Simulation summary

| Formula | System | Method | Remark | Energy of the minority-spin valence band edge relative to the majority-spin edge [eV] | CBM exchange splitting ΔE_ex (minority − majority) [eV] |
|---|---|---|---|---|---|
| HfS2 in space group P-3m1 doped to 1.7×10²¹ cm⁻³ with Br on the S sublattice (5.56% of sites) | bulk layered host at its undoped r2SCAN+rVV10 lattice constants, regularly spaced neutral dopants, without spin-orbit effects | HSE06 on r2SCAN+rVV10 geometries | not checked against measurements; unreliable, as the coarse k-mesh may polarize the carriers falsely | 0.020 | 0.179 |